First-principles data

Q: What does DFT-PBEsol give for monoclinic CuCo2CrO4 (C2/m, monoclinic)?
A: The mean atomic volume is 9.9 Å^3/atom.

Q: What does PBEsol+D3 give for monoclinic AuPSe2 (Pm, monoclinic) (same cell size and shape as AuPS2)?
A: The DOS near EF (about ±0.2 eV) is 0.289 states/eV per atom and the mean carrier speed at the Fermi energy is 3.706 10⁵ m/s.

Task: estimate the DFT (r2SCAN) result for orthorhombic Mg2AgAlS4 (Aem2, orthorhombic).
Answer: mean atomic volume 21.9 Å^3/atom

Task: estimate the HSE06+D3 result for AuCl3 (P21/c) (-1.5% uniaxial strain along [100]).
Answer: longest Cl–X distance (X = first-shell neighbor) 2.345 Å and ⟨ε⊥⟩ 0.309 %

Task: estimate the PET-OMat-S (machine-learned potential) result for Ti3NbMo4 (P4/mmm).
Answer: formation energy from the elements -0.05 eV atom⁻¹

Q: What does r2SCAN+D3(BJ) give for V2Se3 (C2/m) (-1.6% uniaxial strain along [010]) (remark: doubtful: the average over energy may be far from the value at the Fermi level itself, and can even change the other way)?
A: The DOS near EF (about ±0.2 eV) is 0.355 states/eV per atom.

Task: estimate the OFR2 result for trigonal ZrMo2Se8 (P-3m1, trigonal).
Answer: me* 0.75 m_0

Task: estimate the DFT (LDA) result for trigonal CsRbMgFeH6 (P3m1, trigonal).
Answer: me* 2.33 m_0

Task: estimate the optB88-vdW result for trigonal Mn3Fe2Pt (P3m1, trigonal) (remark: not the ground state).
Answer: DOS near EF (about ±0.2 eV) 1.495 states/eV per atom, spin polarization near the Fermi level -4.50 % and largest local spin magnetic moment μ_spin 3.209 Bohr magnetons

Task: estimate the hybrid DFT (HSE06) result for Cd6SSe4Te (Cm) (at 4.5 GPa).
Answer: calculated bandgap energy 0.00 eV

Q: What does HSE06+D3 give for C2H12F6N6Ti (C2/m) (+2.4% biaxial strain in the (001) plane, other dimensions held)?
A: The calculated bandgap energy is 4.76 eV.

Task: estimate the DFT (r2SCAN) result for hexagonal Zr3Pd2NiAl3 (P-62m, hexagonal) (uniaxial [11-20] strain of +1%).
Answer: mean atomic volume 17.1 Å^3/atom

Task: estimate the DFT (r2SCAN) result for rhombohedral In4SeS (R-3m, rhombohedral) (pressurized to 2 GPa).
Answer: ΔV/V0 -5.334 %

Q: What does LAK give for tetragonal Sr2Pt4Si3 (I-4m2, tetragonal)?
A: The DOS near EF (about ±0.2 eV) is 0.592 states/eV per atom.

Task: estimate the DFT (r2SCAN) result for cubic Co2MgSi (Fm-3m, cubic).
Answer: C44 123.3 GPa, Poisson's ratio νH in the Hill approximation 0.254, vL (polycrystal) 7.280 km/s, S-wave velocity of the polycrystalline material 4.181 km/s and Debye temperature from elastic constants 618.0 K

Q: What does PET-OMat-S (machine-learned potential) give for Ti5Ni4Pt (P4/mmm)?
A: The G_Hill is 25.60 GPa, the E_VRH is 72.69 GPa, the C11 is 153.4 GPa, the C12 is 142.8 GPa, the C13 is 151.4 GPa and the C33 is 189.1 GPa.

Q: What does HLE17 give for monoclinic Mg2CdZnTe4 (Cm, monoclinic)?
A: The me* is 0.19 m_0.

Task: estimate the SevenNet-l3i5 (machine-learned potential) result for tetragonal Ba2NbSnO6 (P4/mmm, tetragonal).
Answer: formation energy from the elements -2.46 eV atom⁻¹

Q: What does DFT-PBEsol give for tetragonal Pt5Ni2 (I4/mmm, tetragonal) (uniaxial [110] strain of +1.5%)?
A: The mean atomic volume is 13.8 Å^3/atom.

Task: estimate the r2SCAN+rVV10 result for trigonal Mo3Sn2S3Se7 (P3m1, trigonal).
Answer: crystallographic density Dx 5.915 g cm⁻³, average nearest-neighbor distance 2.556 Å, cell length a 3.542 Å, c 30.34 Å and Mo-site bond length averaged over the 6 nearest neighbours 2.524 Å

Task: estimate the optB88-vdW result for tetragonal Ti4Mn3Fe (I4/mmm, tetragonal) (I4/mmm ordering, 50% unlike pairs) (remark: doubtful: it includes the strain energy of another functional's geometry).
Answer: formation energy from the elements -0.35 eV atom⁻¹

Task: estimate the PET-OMAD-S (machine-learned potential) result for orthorhombic Cu3In2Ge (Amm2, orthorhombic).
Answer: formation energy from the elements 0.14 eV atom⁻¹

Q: What does SevenNet-l3i5 (machine-learned potential) give for orthorhombic Cu3Ag (Pmm2, orthorhombic)?
A: The formation energy from the elements is 0.09 eV atom⁻¹.

Q: What does rev-vdW-DF2 give for rhombohedral PbAs2S4 (R-3m, rhombohedral) (remark: without LO-TO splitting)?
A: The highest Γ-point phonon frequency is 295 cm^-1.